Relaxed structures from a DFT study of Ru on Ge's site in Ge4Se3S (P-1)

They can include metastable forms and reference structures, such as a clean host or a free molecule. Learned potentials proposed many of the starting structures, and made any amorphous part.

A periodic cell (Ge31RuS8Se24, charge -2, atomic moments summing to 1.5 μB), relaxed in r2SCAN+rVV10:
64
Lattice="-11.7588 0.0165 -0.0215 3.5389 -2.9523 -10.8487 -3.7098 -11.5476 0.0072" pbc="T T T"
Ge -6.975 -7.723 -9.574
Ge -5.824 -13.472 -9.536
Ge -4.474 -4.846 -9.476
Ge -1 -7.72 -9.404
Ge 1.421 -4.741 -9.396
Se -8.341 -13.852 -9.291
Ge -11.777 -13.144 -9.325
Se -5.922 -10.95 -9.264
Ge -3.347 -10.61 -9.31
Se -6.998 -5.183 -9.258
Ge -9.556 -10.603 -9.234
Se -3.53 -8.056 -9.236
Se -1.092 -5.141 -9.225
Se -2.474 -13.756 -9.102
Se -9.473 -8.049 -9.15
Se -0.167 -10.825 -8.306
Se -6.488 -8.052 -7.08
S -4.026 -5.17 -7.106
S -9.889 -5.118 -7.055
S -8.742 -10.995 -7.018
Se -7.524 -2.334 -6.988
Se -1.764 -2.248 -7.034
S -3.172 -10.827 -6.902
Se -0.701 -7.838 -6.882
Ge -6.34 -10.59 -6.756
Ge -3.978 -7.593 -6.768
Ge -4.985 -1.868 -6.77
Ge -7.491 -4.848 -6.726
Ge -1.64 -4.803 -6.716
Ge -3.007 -13.192 -6.601
Ge -9.954 -7.516 -6.642
Ru -0.951 -10.226 -5.863
Ge -12.548 -12.335 -4.678
Ge -10.604 -9.992 -4.653
Ge -2.053 -6.824 -4.188
Ge -11.195 -3.951 -4.207
Ge -6.902 -12.652 -4.102
Ge -4.561 -9.67 -4.143
Ge -7.904 -7.048 -4.135
Ge -5.486 -3.943 -4.126
S -2.07 -9.285 -3.992
Se -10.098 -12.376 -3.933
Se -11.301 -6.481 -3.86
S -8.879 -3.729 -3.905
Se -4.389 -12.21 -3.843
S -7.683 -9.377 -3.85
Se -5.386 -6.475 -3.846
S -3.094 -3.533 -3.802
Se -10.794 -9.427 -2.014
Se -9.434 -0.635 -2.017
Se -6 -3.593 -1.653
Se -11.835 -3.54 -1.709
Ge -13.251 -9.72 -1.611
Se -4.821 -9.329 -1.598
Se -8.354 -6.555 -1.626
Se -2.465 -6.432 -1.649
Ge -8.554 -3.978 -1.595
Se -3.579 -0.667 -1.622
Ge -7.405 -9.629 -1.53
Ge -2.597 -3.879 -1.454
Ge -10.85 -6.973 -1.393
Ge -4.969 -6.801 -1.361
Ge -6.108 -1.033 -1.401
Ge -0.099 -1.019 -1.398

A periodic cell (Ge31RuS8Se24, charge -1, atomic moments summing to 0.8 μB), relaxed in r2SCAN+rVV10 with forces of up to 0.14 eV/Å left:
64
Lattice="-11.7588 0.0165 -0.0215 3.5389 -2.9523 -10.8487 -3.7098 -11.5476 0.0072" pbc="T T T"
Ge -6.957 -7.69 -9.567
Ge -5.747 -13.454 -9.491
Ge -4.451 -4.82 -9.455
Ge -0.984 -7.697 -9.372
Ge 1.427 -4.707 -9.395
Se -8.282 -13.821 -9.28
Ge -11.747 -13.101 -9.289
Se -6.985 -5.146 -9.261
Se -5.791 -10.934 -9.196
Ge -9.519 -10.565 -9.233
Ge -3.221 -10.579 -9.216
Se -9.465 -8.01 -9.178
Se -3.506 -8.039 -9.203
Se -1.083 -5.119 -9.203
Se -2.45 -13.713 -9.077
Se -0.098 -10.784 -8.262
Se -6.498 -8.023 -7.075
S -9.873 -5.086 -7.063
S -4.018 -5.139 -7.081
S -8.703 -10.974 -7.017
Se -7.483 -2.312 -6.971
Se -1.7 -2.215 -6.988
S -3.004 -10.804 -6.77
Se -0.677 -7.812 -6.847
Ge -3.993 -7.557 -6.75
Ge -4.937 -1.851 -6.78
Ge -6.348 -10.55 -6.729
Ge -9.939 -7.478 -6.693
Ge -7.47 -4.831 -6.745
Ge -1.624 -4.788 -6.692
Ge -2.932 -13.224 -6.561
Ru -12.602 -10.194 -5.828
Ge -12.522 -12.356 -4.659
Ge -10.498 -9.973 -4.341
Ge -4.487 -9.78 -4.296
Ge -2.084 -6.844 -4.179
Ge -11.187 -3.972 -4.2
Ge -8.102 -6.871 -4.143
Ge -5.509 -3.965 -4.126
Ge -3.164 -1.174 -4.14
S -8.115 -9.34 -3.96
S -2.042 -9.308 -3.976
Se -10.089 -12.371 -3.858
Se -5.518 -6.501 -3.875
S -8.86 -3.746 -3.884
Se -4.363 -12.288 -3.847
Se -11.327 -6.51 -3.814
S -3.095 -3.584 -3.803
Se -9.44 -0.662 -2
Se -10.899 -9.426 -1.861
Se -5.018 -9.359 -1.765
Se -2.564 -6.481 -1.662
Se -11.841 -3.577 -1.708
Ge -13.365 -9.766 -1.578
Ge -7.561 -9.675 -1.587
Se -8.411 -6.545 -1.6
Ge -8.553 -3.96 -1.556
Se -5.984 -3.64 -1.636
Se -3.576 -0.678 -1.647
Ge -2.621 -3.92 -1.451
Ge -5.088 -6.848 -1.402
Ge -0.105 -1.058 -1.382
Ge -10.913 -6.919 -1.337
Ge -6.074 -1.11 -1.327

A periodic cell (Ge31RuS8Se24, charge +1, atomic moments summing to 0.8 μB), relaxed in r2SCAN+rVV10 with forces of up to 0.18 eV/Å left:
64
Lattice="-11.7588 0.0165 -0.0215 3.5389 -2.9523 -10.8487 -3.7098 -11.5476 0.0072" pbc="T T T"
Ge -11.828 -13.471 -9.792
Ge -9.338 -10.482 -9.63
Ge -6.945 -7.542 -9.568
Ge -5.836 -13.382 -9.437
Se -0.1 -10.933 -9.399
Ge -1.021 -7.796 -9.374
Ge 1.366 -4.899 -9.431
Ge -4.514 -4.749 -9.397
Se -2.504 -13.904 -9.262
Se -9.436 -7.982 -9.279
Se -8.336 -13.76 -9.18
Ge -3.382 -10.624 -9.228
Se -3.51 -8.123 -9.115
Se -1.129 -5.27 -9.146
Se -7.056 -5.009 -9.149
Se -5.924 -10.872 -8.985
S -9.297 -10.857 -7.167
Se -7.674 -1.947 -7.204
Ru -11.932 -10.878 -7.069
S -9.982 -5.188 -7.057
S -2.53 -11.072 -6.968
Se -6.556 -7.877 -7.027
S -4.044 -5.118 -7.034
Se -1.64 -2.257 -6.983
Se -0.479 -8.418 -6.949
Ge -8.903 -13.217 -6.735
Ge -9.822 -7.632 -6.737
Ge -1.651 -4.789 -6.666
Ge -7.681 -4.645 -6.664
Ge 0.917 -1.911 -6.731
Ge -6.714 -10.348 -6.553
Ge -4.011 -7.514 -6.631
Ge -4.324 -9.767 -4.144
Ge -10.319 -9.68 -4.083
Ge -2.006 -6.996 -4.126
Ge -7.954 -6.876 -4.136
Ge 0.432 -3.969 -4.13
Ge -5.458 -3.901 -4.125
Ge -3.11 -1.158 -4.15
Ge -9.014 -1.123 -4.118
Se -5.416 -6.466 -3.885
Se -4.287 -12.287 -3.824
Se -10.192 -12.242 -3.817
S -7.921 -9.298 -3.832
Se -11.258 -6.511 -3.83
S -3.064 -3.565 -3.795
S -8.936 -3.54 -3.821
S -1.967 -9.387 -3.727
Se -4.913 -9.341 -1.688
Se -3.56 -0.653 -1.651
Se -10.745 -9.363 -1.586
Se -8.353 -6.433 -1.623
Se -2.504 -6.44 -1.648
Se -11.838 -3.594 -1.645
Se -5.954 -3.582 -1.614
Se -9.419 -0.691 -1.623
Ge -13.268 -9.713 -1.375
Ge -7.429 -9.669 -1.443
Ge -5.027 -6.787 -1.395
Ge -8.475 -3.892 -1.433
Ge -2.613 -3.903 -1.418
Ge -10.844 -6.83 -1.328
Ge -0.162 -1.083 -1.328
Ge -6.043 -1.049 -1.324

A periodic cell (Ge31RuS8Se24, charge -4), relaxed in r2SCAN+rVV10 with forces of up to 0.18 eV/Å left:
64
Lattice="-11.7588 0.0165 -0.0215 3.5389 -2.9523 -10.8487 -3.7098 -11.5476 0.0072" pbc="T T T"
Ge -5.883 -13.496 -9.574
Ge -6.983 -7.774 -9.523
Ge -4.494 -4.894 -9.466
Ge -3.421 -10.602 -9.369
Ge -0.981 -7.67 -9.42
Ge 1.407 -4.693 -9.381
Se -8.382 -13.908 -9.289
Ge -11.795 -13.134 -9.331
Se -6.008 -10.957 -9.316
Ge -9.594 -10.631 -9.195
Se -3.519 -8.038 -9.238
Se -7.016 -5.23 -9.242
Se -1.114 -5.077 -9.245
Se -2.491 -13.719 -9.097
Se -9.457 -8.086 -9.059
Se -0.22 -10.827 -8.279
S -4.011 -5.202 -7.097
Se -1.825 -2.245 -7.062
S -8.74 -11.062 -7.02
S -3.326 -10.771 -6.984
Se -6.444 -8.117 -7.041
S -9.906 -5.04 -7.046
Se -7.539 -2.342 -6.987
Se -0.705 -7.772 -6.927
Ge -6.238 -10.672 -6.787
Ge -4.991 -1.903 -6.76
Ge -3.936 -7.637 -6.75
Ge -7.518 -4.843 -6.724
Ge -1.63 -4.821 -6.725
Ge -3.074 -13.106 -6.582
Ge -9.978 -7.478 -6.529
Ru -0.982 -10.231 -5.81
Ge -10.637 -9.91 -4.863
Ge -12.701 -12.325 -4.787
Ge -2.024 -6.844 -4.155
Ge -11.116 -3.945 -4.179
Ge -6.997 -12.581 -4.06
Ge -4.612 -9.6 -4.05
Ge -7.851 -7.133 -4.059
Ge -5.538 -3.859 -4.092
S -2.043 -9.272 -3.951
Se -10.098 -12.396 -3.942
Se -11.282 -6.476 -3.852
Se -4.437 -12.14 -3.826
Se -5.368 -6.445 -3.816
S -8.809 -3.906 -3.827
S -3.134 -3.483 -3.8
S -7.491 -9.441 -3.729
Se -10.74 -9.426 -1.964
Se -9.445 -0.598 -1.963
Se -11.819 -3.492 -1.699
Ge -13.2 -9.687 -1.569
Se -2.433 -6.373 -1.627
Se -5.993 -3.603 -1.605
Se -3.575 -0.681 -1.564
Se -4.734 -9.289 -1.49
Se -8.304 -6.649 -1.546
Ge -8.523 -4.063 -1.545
Ge -2.583 -3.817 -1.469
Ge -6.148 -0.999 -1.472
Ge -7.321 -9.648 -1.411
Ge -0.09 -0.96 -1.389
Ge -10.814 -7.02 -1.346
Ge -4.93 -6.75 -1.331

A periodic cell (Ge31RuS8Se24, charge -3, atomic moments summing to 0.8 μB), relaxed in r2SCAN+rVV10 with forces of up to 0.14 eV/Å left:
64
Lattice="-11.7588 0.0165 -0.0215 3.5389 -2.9523 -10.8487 -3.7098 -11.5476 0.0072" pbc="T T T"
Ge -5.883 -13.499 -9.556
Ge -6.972 -7.76 -9.537
Ge -4.495 -4.882 -9.456
Ge -3.414 -10.624 -9.354
Ge -0.979 -7.737 -9.377
Ge 1.404 -4.723 -9.377
Se -8.385 -13.893 -9.281
Ge -11.81 -13.154 -9.312
Se -6.004 -10.97 -9.309
Ge -9.593 -10.624 -9.217
Se -3.517 -8.061 -9.226
Se -7.014 -5.221 -9.231
Se -1.102 -5.15 -9.208
Se -2.51 -13.742 -9.09
Se -9.456 -8.08 -9.096
Se -0.223 -10.837 -8.296
S -4.03 -5.197 -7.09
S -8.761 -11.041 -7.024
S -3.307 -10.81 -6.968
Se -6.455 -8.099 -7.05
S -9.922 -5.069 -7.043
Se -7.548 -2.341 -6.969
Se -1.803 -2.258 -7.046
Se -0.673 -7.83 -6.861
Ge -6.282 -10.649 -6.79
Ge -5.005 -1.891 -6.758
Ge -3.946 -7.625 -6.749
Ge -7.531 -4.843 -6.707
Ge -1.651 -4.803 -6.703
Ge -3.052 -13.142 -6.576
Ge -9.916 -7.491 -6.568
Ru -0.996 -10.241 -5.842
Ge -10.622 -9.876 -4.883
Ge -12.514 -12.276 -4.659
Ge -2.022 -6.841 -4.172
Ge -11.194 -3.941 -4.187
Ge -6.94 -12.61 -4.067
Ge -4.63 -9.609 -4.06
Ge -7.842 -7.113 -4.083
Ge -5.529 -3.886 -4.09
S -2.059 -9.276 -3.959
Se -10.057 -12.355 -3.945
Se -11.277 -6.465 -3.853
S -8.88 -3.76 -3.873
Se -4.415 -12.158 -3.827
Se -5.356 -6.446 -3.812
S -3.131 -3.503 -3.787
S -7.507 -9.421 -3.749
Se -10.747 -9.404 -1.991
Se -9.423 -0.614 -1.991
Se -11.834 -3.506 -1.69
Ge -13.193 -9.689 -1.591
Se -8.329 -6.577 -1.59
Se -2.438 -6.399 -1.632
Ge -8.547 -4.003 -1.571
Se -6.006 -3.582 -1.612
Se -3.581 -0.674 -1.578
Se -4.753 -9.304 -1.509
Ge -2.592 -3.848 -1.451
Ge -7.341 -9.638 -1.43
Ge -10.833 -6.987 -1.364
Ge -6.141 -0.992 -1.444
Ge -0.089 -0.985 -1.395
Ge -4.934 -6.767 -1.327

A periodic cell (Ge31RuS8Se24), relaxed in r2SCAN+rVV10 with forces of up to 0.16 eV/Å left:
64
Lattice="-11.7588 0.0165 -0.0215 3.5389 -2.9523 -10.8487 -3.7098 -11.5476 0.0072" pbc="T T T"
Ge -3.479 -10.545 -9.459
Ge -6.934 -7.637 -9.528
Ge -5.789 -13.461 -9.42
Ge -11.758 -13.435 -9.433
Ge -9.356 -10.619 -9.385
Ge -1.026 -7.776 -9.405
Ge -4.453 -4.801 -9.371
Ge 1.416 -4.817 -9.34
Se -5.985 -10.927 -9.207
Se -9.445 -8.066 -9.204
Se -3.559 -8.018 -9.196
Se -6.985 -5.112 -9.168
Se -8.297 -13.822 -9.119
Se -1.085 -5.234 -9.118
Se -2.428 -13.835 -8.927
Se -0.107 -10.989 -8.934
S -8.849 -10.899 -7.038
S -3.14 -10.848 -7.042
Se -6.51 -7.997 -7.028
S -9.922 -5.246 -7.024
S -4.006 -5.138 -7.012
Se -0.634 -8.194 -6.865
Se -7.539 -2.296 -6.926
Se -1.589 -2.225 -6.895
Ge -6.465 -10.525 -6.705
Ge -9.855 -7.675 -6.679
Ge -3.986 -7.553 -6.692
Ge -8.712 -13.304 -6.584
Ge -7.545 -4.873 -6.612
Ge -1.603 -4.786 -6.629
Ge -2.817 -13.146 -6.467
Ge -0.839 -10.745 -6.476
Ru -12.489 -12.839 -5.024
Ge -11.239 -3.961 -4.256
Ge -10.237 -9.749 -4.191
Ge -7.916 -6.904 -4.166
Ge -6.971 -12.634 -4.075
Se -10.189 -12.299 -4.062
Ge -2.094 -6.823 -4.112
Ge -5.464 -3.914 -4.094
S -8.866 -3.549 -4.09
Ge -4.524 -9.614 -4.047
Se -4.495 -12.173 -3.863
Se -11.306 -6.487 -3.865
S -7.87 -9.316 -3.795
S -2.113 -9.212 -3.833
Se -5.402 -6.47 -3.806
S -3.094 -3.505 -3.75
Se -9.429 -0.694 -2.559
Se -11.798 -3.554 -1.763
Se -10.793 -9.377 -1.716
Se -8.416 -6.345 -1.698
Ge -8.552 -3.762 -1.653
Ge -13.305 -9.89 -1.641
Se -2.502 -6.395 -1.602
Se -6.008 -3.533 -1.64
Se -3.723 -0.609 -1.605
Se -4.95 -9.318 -1.539
Ge -6.268 -1.003 -1.5
Ge 0.028 -1.033 -1.535
Ge -7.501 -9.626 -1.414
Ge -10.894 -6.824 -1.382
Ge -2.569 -3.848 -1.404
Ge -5.015 -6.773 -1.304

A periodic cell (Ge31RuS8Se24, charge +2, atomic moments summing to 1.6 μB), relaxed in r2SCAN+rVV10 with forces of up to 0.11 eV/Å left:
64
Lattice="-11.7588 0.0165 -0.0215 3.5389 -2.9523 -10.8487 -3.7098 -11.5476 0.0072" pbc="T T T"
Ge -11.771 -13.4 -9.554
Ge -5.867 -13.432 -9.511
Ge -9.342 -10.559 -9.471
Ge -3.462 -10.559 -9.474
Ge -6.934 -7.696 -9.542
Ge -1.083 -7.667 -9.523
Ge -4.437 -4.812 -9.379
Ge 1.34 -4.766 -9.431
Se -9.453 -8.027 -9.259
Se -3.582 -8.016 -9.266
Se -8.348 -13.803 -9.175
Se -2.514 -13.795 -9.212
Se -5.97 -10.915 -9.222
Se -0.107 -10.895 -9.25
Se -6.993 -5.158 -9.239
Se -1.152 -5.14 -9.205
S -8.89 -10.887 -7.098
S -3.006 -10.913 -7.102
S -9.945 -5.112 -7.116
Se -7.63 -2.194 -7.07
Se -6.521 -7.99 -7.032
Se -0.642 -8.04 -7.002
S -4.059 -5.153 -7.022
Se -1.69 -2.247 -6.978
Ge -0.603 -10.582 -6.762
Ge -9.873 -7.549 -6.758
Ge -7.571 -4.716 -6.759
Ge -8.844 -13.282 -6.722
Ge -2.887 -13.314 -6.735
Ge -6.494 -10.526 -6.731
Ge -3.995 -7.601 -6.748
Ge -1.668 -4.798 -6.695
Ge -1.861 -7.075 -4.282
Ge -2.941 -1.337 -4.307
Ge -7.931 -6.881 -4.219
Ge -5.443 -3.991 -4.204
Ge -4.284 -9.867 -4.124
Ge -10.36 -9.557 -4.127
Ge 0.349 -3.819 -4.117
Se -10.653 -12.085 -3.887
Se -5.412 -6.512 -3.863
Se -11.23 -6.389 -3.88
S -9.126 -3.075 -3.859
S -7.955 -9.286 -3.834
S -3.031 -3.683 -3.806
Ru -13.126 -12.271 -3.746
S -1.88 -9.806 -3.696
Se -4.064 -12.331 -3.6
Se -2.438 -6.634 -1.768
Se -3.644 -0.687 -1.829
Se -4.918 -9.409 -1.684
Se -8.392 -6.265 -1.73
Se -6.024 -3.491 -1.717
Se -10.767 -9.238 -1.601
Ge -8.526 -3.75 -1.588
Se -11.867 -3.647 -1.6
Ge -7.442 -9.709 -1.5
Ge -6.119 -0.995 -1.509
Ge -4.96 -6.892 -1.376
Ge -10.87 -6.688 -1.351
Ge -2.614 -4.088 -1.413
Se -9.401 -0.699 -1.414
Ge -13.222 -9.629 -1.292
Ge -0.147 -1.219 -0.927

A periodic cell (Ge31RuS8Se24, charge +4), relaxed in r2SCAN+rVV10 with forces of up to 0.14 eV/Å left:
64
Lattice="-11.7588 0.0165 -0.0215 3.5389 -2.9523 -10.8487 -3.7098 -11.5476 0.0072" pbc="T T T"
Ge -11.818 -13.422 -9.551
Ge -5.9 -13.427 -9.496
Ge -9.364 -10.619 -9.493
Ge -3.484 -10.543 -9.48
Ge -6.908 -7.824 -9.528
Ge -1.092 -7.664 -9.532
Ge 1.316 -4.719 -9.441
Se -0.128 -10.926 -9.277
Se -9.447 -8.085 -9.29
Se -3.592 -7.994 -9.252
Ge -4.355 -4.821 -9.349
Se -8.366 -13.821 -9.17
Se -2.559 -13.789 -9.194
Se -5.984 -10.926 -9.197
Se -6.924 -5.264 -9.229
Se -1.14 -5.139 -9.199
S -9.924 -5.135 -7.177
S -8.919 -10.898 -7.127
S -3.02 -10.909 -7.112
Se -7.653 -2.233 -7.083
Se -0.631 -8.056 -7.024
Se -6.527 -8.022 -7.021
S -4.044 -5.165 -6.992
Se -1.697 -2.265 -6.953
Ge -0.61 -10.598 -6.787
Ge -9.86 -7.582 -6.811
Ge -7.573 -4.735 -6.765
Ge -8.866 -13.291 -6.724
Ge -2.896 -13.294 -6.713
Ge -6.531 -10.556 -6.706
Ge -3.997 -7.635 -6.718
Ge -1.664 -4.812 -6.664
Ge -1.826 -6.975 -4.363
Ge -2.818 -1.389 -4.385
Ge -5.361 -4.009 -4.258
Ge -7.931 -6.81 -4.227
Ge -4.327 -9.914 -4.103
Ge -10.389 -9.446 -4.136
Ge 0.31 -3.755 -4.097
Se -10.733 -12.001 -3.963
Se -11.209 -6.33 -3.89
S -9.156 -3.014 -3.933
S -7.997 -9.2 -3.809
Se -5.417 -6.509 -3.846
S -2.983 -3.717 -3.753
Ru -13.172 -12.239 -3.686
S -1.904 -9.833 -3.705
Se -4.093 -12.347 -3.474
Se -3.729 -0.619 -1.859
Se -2.417 -6.709 -1.798
Ge -8.497 -3.659 -1.763
Se -4.962 -9.422 -1.663
Se -8.411 -6.139 -1.707
Se -6.044 -3.416 -1.734
Ge -6.145 -0.941 -1.681
Se -10.764 -9.172 -1.602
Se -11.815 -3.7 -1.557
Ge -7.475 -9.666 -1.487
Ge -13.191 -9.596 -1.354
Ge -4.952 -6.912 -1.362
Ge -10.893 -6.601 -1.363
Se -9.284 -0.803 -1.39
Ge -2.559 -4.168 -1.341
Ge -11.75 -1.352 -0.571

A periodic cell (Ge31RuS8Se24, charge -2), relaxed in r2SCAN+rVV10 with forces of up to 0.17 eV/Å left:
64
Lattice="-11.7588 0.0165 -0.0215 3.5389 -2.9523 -10.8487 -3.7098 -11.5476 0.0072" pbc="T T T"
Ge -5.923 -13.515 -9.523
Ge -6.968 -7.691 -9.515
Ge -11.871 -13.47 -9.403
Ge -9.376 -10.674 -9.361
Ge -1.019 -7.75 -9.368
Ge -4.577 -4.855 -9.446
Ge 1.355 -4.741 -9.37
Se -8.486 -13.863 -9.315
Se -5.952 -10.946 -9.265
Ge -3.399 -10.639 -9.328
Se -9.456 -8.12 -9.198
Se -3.54 -8.056 -9.235
Se -7.093 -5.17 -9.197
Se -1.153 -5.206 -9.158
Se -2.517 -13.845 -8.889
Se -0.115 -11.01 -8.894
S -8.782 -11.02 -7.054
S -4.139 -5.181 -7.09
Se -1.94 -2.202 -7.072
Se -6.49 -8.061 -7.029
S -9.973 -5.249 -7.024
S -3.163 -10.791 -6.949
Se -0.618 -8.17 -6.855
Se -7.526 -2.307 -6.911
Ge -6.398 -10.621 -6.774
Ge -3.985 -7.595 -6.757
Ge -4.855 -1.905 -6.776
Ge -9.883 -7.651 -6.678
Ge -1.772 -4.651 -6.711
Ge -7.607 -4.858 -6.631
Ge -0.875 -10.841 -6.408
Ge 0.998 -1.644 -5.976
Ru -12.358 -12.786 -4.969
Ge -11.266 -3.949 -4.286
Ge -10.101 -9.808 -4.188
Ge -7.884 -6.895 -4.158
Ge -2.05 -6.81 -4.164
Ge -7.02 -12.568 -4.078
Ge -4.44 -9.594 -4.081
Ge -5.501 -3.862 -4.099
S -8.885 -3.544 -4.069
Se -9.935 -12.28 -3.874
Se -4.422 -12.136 -3.87
Se -11.276 -6.47 -3.869
S -2.035 -9.189 -3.837
Se -5.39 -6.423 -3.81
S -3.126 -3.449 -3.781
S -7.758 -9.29 -3.746
Se -13.013 -12.203 -2.514
Se -11.814 -3.501 -1.777
Se -10.73 -9.341 -1.726
Se -8.392 -6.324 -1.687
Ge -8.557 -3.737 -1.658
Ge -13.235 -9.849 -1.626
Se -4.84 -9.273 -1.554
Se -2.48 -6.335 -1.638
Se -6.001 -3.519 -1.628
Se -3.505 -0.591 -1.55
Ge 0.101 -0.981 -1.548
Ge -7.363 -9.61 -1.356
Ge -10.86 -6.808 -1.376
Ge -2.582 -3.792 -1.432
Ge -6.065 -0.968 -1.368
Ge -4.972 -6.733 -1.313

A periodic cell (Ge31RuS8Se24, charge -2, atomic moments summing to 1.5 μB), relaxed in r2SCAN+rVV10 with forces of up to 0.13 eV/Å left:
64
Lattice="-11.7588 0.0165 -0.0215 3.5389 -2.9523 -10.8487 -3.7098 -11.5476 0.0072" pbc="T T T"
Ge -5.854 -13.492 -9.452
Ge -6.969 -7.699 -9.518
Ge -11.817 -13.389 -9.396
Ge -9.396 -10.639 -9.375
Ge -1.027 -7.631 -9.397
Ge -4.525 -4.848 -9.429
Ge 1.346 -4.675 -9.384
Se -8.417 -13.857 -9.278
Se -5.929 -10.929 -9.251
Ge -3.375 -10.601 -9.326
Se -9.462 -8.085 -9.197
Se -3.549 -8.033 -9.219
Se -7.053 -5.162 -9.239
Se -1.17 -5.068 -9.219
Se -2.482 -13.756 -8.875
Se -0.091 -10.965 -8.833
S -8.774 -10.997 -7.058
S -9.942 -5.168 -7.063
S -4.091 -5.166 -7.067
Se -6.503 -8.047 -7.032
Se -1.837 -2.206 -6.984
S -3.119 -10.797 -6.926
Se -0.679 -7.919 -6.936
Se -7.518 -2.331 -6.914
Ge -6.395 -10.6 -6.768
Ge -9.978 -7.572 -6.697
Ge -3.988 -7.577 -6.742
Ge -7.563 -4.881 -6.703
Ge -1.698 -4.703 -6.719
Ge -4.898 -1.871 -6.745
Ge -2.738 -13.104 -6.201
Ge -12.548 -10.791 -6.217
Ru -8.704 -1.353 -4.976
Ge -11.21 -3.974 -4.272
Ge -10.173 -9.806 -4.223
Ge -2.08 -6.832 -4.162
Ge -6.997 -12.618 -4.095
Ge -4.492 -9.619 -4.089
Ge -7.934 -6.893 -4.147
Ge -5.497 -3.894 -4.102
Se -10.062 -12.309 -3.956
S -8.864 -3.682 -3.994
Se -4.47 -12.166 -3.871
Se -11.312 -6.507 -3.867
S -7.821 -9.311 -3.783
S -2.085 -9.224 -3.841
Se -5.422 -6.448 -3.804
S -3.123 -3.491 -3.765
Se -9.381 -0.72 -2.525
Se -11.817 -3.551 -1.77
Se -10.776 -9.387 -1.741
Ge -13.275 -9.904 -1.632
Se -4.903 -9.303 -1.561
Se -8.408 -6.425 -1.647
Se -2.505 -6.375 -1.632
Ge -8.56 -3.844 -1.608
Se -6.013 -3.542 -1.636
Se -3.616 -0.616 -1.593
Ge 0.048 -1.031 -1.541
Ge -7.438 -9.631 -1.4
Ge -10.897 -6.861 -1.371
Ge -2.582 -3.833 -1.413
Ge -6.173 -0.994 -1.435
Ge -5.002 -6.762 -1.303

A periodic cell (Ge31RuS8Se24, charge -1, atomic moments summing to 0.8 μB), relaxed in r2SCAN+rVV10 with forces of up to 0.11 eV/Å left:
64
Lattice="-11.7588 0.0165 -0.0215 3.5389 -2.9523 -10.8487 -3.7098 -11.5476 0.0072" pbc="T T T"
Ge -5.858 -13.511 -9.455
Ge -6.954 -7.673 -9.523
Ge -11.829 -13.459 -9.404
Ge -9.36 -10.649 -9.386
Ge -3.425 -10.605 -9.384
Ge -1.019 -7.761 -9.38
Ge -4.522 -4.837 -9.417
Ge 1.374 -4.764 -9.346
Se -8.411 -13.847 -9.246
Se -5.957 -10.95 -9.24
Se -9.451 -8.096 -9.205
Se -3.544 -8.048 -9.209
Se -7.046 -5.148 -9.192
Se -1.126 -5.222 -9.126
Se -0.102 -11.005 -8.91
Se -2.478 -13.833 -8.844
S -8.806 -10.971 -7.06
S -4.097 -5.163 -7.055
S -3.137 -10.82 -6.981
Se -6.501 -8.036 -7.031
S -9.943 -5.256 -7.024
Se -1.807 -2.213 -6.978
Se -0.618 -8.188 -6.856
Se -7.523 -2.308 -6.912
Ge -6.425 -10.583 -6.753
Ge -9.86 -7.672 -6.681
Ge -3.995 -7.573 -6.723
Ge -1.717 -4.697 -6.663
Ge -4.925 -1.847 -6.718
Ge -7.57 -4.878 -6.631
Ge -0.833 -10.784 -6.434
Ge -2.761 -13.141 -6.197
Ru -12.402 -12.818 -4.989
Ge -11.225 -3.941 -4.283
Ge -10.152 -9.772 -4.187
Ge -7.892 -6.894 -4.157
Ge -6.977 -12.6 -4.086
Ge -4.466 -9.596 -4.066
Ge -2.071 -6.808 -4.137
Ge -5.474 -3.882 -4.092
S -8.859 -3.55 -4.074
Se -10.039 -12.27 -3.963
Se -4.451 -12.153 -3.882
Se -11.289 -6.459 -3.875
S -7.799 -9.295 -3.766
S -2.063 -9.196 -3.832
Se -5.39 -6.442 -3.804
S -3.102 -3.477 -3.762
Se -9.355 -0.674 -2.541
Se -11.796 -3.529 -1.785
Se -10.754 -9.343 -1.723
Se -8.398 -6.331 -1.689
Ge -13.258 -9.866 -1.632
Se -2.484 -6.361 -1.616
Ge -8.543 -3.749 -1.648
Se -5.993 -3.516 -1.631
Ge 0.072 -1.007 -1.557
Se -3.594 -0.598 -1.579
Se -4.883 -9.295 -1.546
Ge -7.419 -9.616 -1.383
Ge -10.874 -6.803 -1.384
Ge -2.564 -3.813 -1.414
Ge -6.15 -0.971 -1.438
Ge -4.985 -6.752 -1.307
